Computed values

Within DFT-HSE06, the F–H complex (F_i–H_i) in alpha-quartz SiO2 (P3221, trigonal) (charge -1, spin 1/2, about C1 symmetry, nucleus: H with 1 Si at 2.18 Å and 3 O at 2.29 to 2.43 Å, part of the defect and with the most spin) (remark: this charge is never the stable one) is found to have an isotropic component of the ¹H hyperfine tensor of 1405 MHz, an axial component b of the ¹H hyperfine tensor (with A∥ = a + 2b) of 3.17 MHz, a site spin magnetisation (Voronoi-cell integration) of 0.814 electrons, an atomic s spin population ρ_s (PAW sphere) of 0.375 electrons and a net p-electron spin within the atom's projector augmented-wave sphere of 0.001 electrons. The H–H complex (H_i–H_i) in 4H-SiC (P63mc, hexagonal) (4H polytype, charge -1, spin 1/2, about C1 symmetry, nucleus: H with 4 Si at 1.79 to 1.83 Å, part of the defect, 3.81 Å from the atom with the most spin) was studied in r²SCAN on HSE06 geometries (remark: this charge is never the stable one), where its isotropic component of the ¹H hyperfine tensor equals 25.9 MHz, its axial component b of the ¹H hyperfine tensor (with A∥ = a + 2b) equals 1.07 MHz and its site spin magnetisation (Voronoi-cell integration) equals 0.012 electrons. H at an interstitial site (H_i) in wurtzite GaN (charge 0, spin 1/2, about C3v symmetry, nucleus: H with 3 Ga at 2.05 Å and 3 N at 2.14 Å, part of the defect and with the most spin) was studied in DD-PBE0 on HSE06 geometries (remark: this charge is never the stable one), where its isotropic component of the ¹H hyperfine tensor equals 1155 MHz, its axial component b of the ¹H hyperfine tensor (with A∥ = a + 2b) equals 0.76 MHz and its site spin magnetisation (Voronoi-cell integration) equals 0.557 electrons. Ge on Al's site next to interstitial H in α-Al2O3 (R-3c) (charge -1, spin 1/2, about C3 symmetry, nucleus: H with 1 Ge at 1.48 Å and 1 Al at 1.84 Å, part of the defect, 1.48 Å from the atom with the most spin) was studied in DFT-HSE06, where its isotropic component of the ¹H hyperfine tensor equals 139 MHz, its axial component b of the ¹H hyperfine tensor (with A∥ = a + 2b) equals 2.70 MHz, its site spin magnetisation (Voronoi-cell integration) equals 0.060 electrons and its atomic s spin population ρ_s (PAW sphere) equals 0.035 electrons. The C–H complex (C_Si–H_i) in beta-Si3N4 (charge 0, spin 1/2, about Cs symmetry, nucleus: H with 1 N at 1.00 Å, part of the defect, 1.88 Å from the atom with the most spin) was studied in PBEsol on HSE06 geometries (remark: this charge is never the stable one), where its isotropic component of the ¹H hyperfine tensor equals 2.53 MHz, its axial component b of the ¹H hyperfine tensor (with A∥ = a + 2b) equals 7.30 MHz and its site spin magnetisation (Voronoi-cell integration) equals 0.017 electrons. Within DFT-HSE06, the vacancy–H complex (V_O–H_i) in baddeleyite-type HfO2 (charge -2, spin 1/2, on the O site with 4 Hf at a mean 2.20 Å, about C1 symmetry, nucleus: H with 3 Hf at 1.96 to 2.49 Å and 1 O at 2.21 Å, part of the defect, 3.56 Å from the atom with the most spin) is found to have an isotropic component of the ¹H hyperfine tensor of 3.37 MHz, an axial component b of the ¹H hyperfine tensor (with A∥ = a + 2b) of 2.13 MHz, a site spin magnetisation (Voronoi-cell integration) of 0.015 electrons and an atomic s spin population ρ_s (PAW sphere) of 0.001 electrons. The vacancy–H complex (V_In–H_i) in bixbyite In2O3 (Ia-3, cubic) (charge -1, spin 1/2, on the In site with 6 O at a mean 2.19 Å, about C1 symmetry, nucleus: H with 1 O at 0.98 Å, part of the defect, 3.6 Å from the atom with the most spin) was studied in PBEsol on HSE06 geometries (remark: this charge is never the stable one), where its isotropic component of the ¹H hyperfine tensor equals -0.04 MHz, its axial component b of the ¹H hyperfine tensor (with A∥ = a + 2b) equals 1.22 MHz and its site spin magnetisation (Voronoi-cell integration) equals -0.001 electrons. H at an interstitial site (H_i) in hexagonal La2O3 (P-3m1, trigonal) (charge 0, spin 1/2, about D3d symmetry, nucleus: H with 6 O at 2.47 Å and 6 La at 2.74 to 2.75 Å, part of the defect and with the most spin) was studied in PBEsol on HSE06 geometries (remark: this charge is never the stable one), where its isotropic component of the ¹H hyperfine tensor equals 931 MHz, its axial component b of the ¹H hyperfine tensor (with A∥ = a + 2b) equals 2.00 MHz and its site spin magnetisation (Voronoi-cell integration) equals 0.547 electrons. Within r²SCAN on HSE06 geometries, the Pd–H complex (Pd_Si–H_i) in diamond cubic Si (Fd-3m, cubic) (charge 0, spin 1/2, about C1 symmetry, nucleus: H with 1 Pd at 1.66 Å and 1 Si at 1.70 Å, part of the defect, 2.57 Å from the atom with the most spin) is found to have an isotropic component of the ¹H hyperfine tensor of -17.4 MHz, an axial component b of the ¹H hyperfine tensor (with A∥ = a + 2b) of -2.81 MHz and a site spin magnetisation (Voronoi-cell integration) of 0.021 electrons. The C–H complex (C_O–H_i) in monoclinic ZrO2 (P21/c, monoclinic) (charge 0, spin 1/2, on the O site with 3 Zr at a mean 2.09 Å, about C1 symmetry, nucleus: H with 1 C at 1.10 Å and 1 Zr at 2.25 Å, part of the defect, 1.1 Å from the atom with the most spin) was studied in PBEsol on HSE06 geometries (remark: this charge is never the stable one), where its isotropic component of the ¹H hyperfine tensor equals -29.7 MHz, its axial component b of the ¹H hyperfine tensor (with A∥ = a + 2b) equals -14.5 MHz and its site spin magnetisation (Voronoi-cell integration) equals 0.060 electrons. P on Si's site next to interstitial H in Si2N2O (Cmc21) (charge -1, spin 1/2, about C1 symmetry, nucleus: H with 1 N at 1.03 Å, part of the defect, 2.75 Å from the atom with the most spin) was studied in r²SCAN on HSE06 geometries (remark: this charge is never the stable one), where its isotropic component of the ¹H hyperfine tensor equals -0.04 MHz, its axial component b of the ¹H hyperfine tensor (with A∥ = a + 2b) equals 2.41 MHz and its site spin magnetisation (Voronoi-cell integration) equals 0.002 electrons.